First-principles data

r2SCAN+rVV10 predicts that orthorhombic HfRu2Se6 in Pmn21 has a formation enthalpy of -0.79 eV/atom.

r2SCAN meta-GGA gives cubic TiV3N4 in Pm-3m a formation enthalpy of -1.43 eV/atom.